In4Te2SeS [Pm] was studied in r2SCAN+SOC, where its mh* (harmonic average over directions) equals 0.196 m_e. La2TaSbO8 [Cm] was studied in PBEsol (remark: doubtful), where its mh* (harmonic average over directions) equals 2.415 m_e.